{"compound": "Ni2AlSi2", "space_group": "P-3m1", "method": "DFT (r2SCAN)", "bulk modulus [GPa]": 170}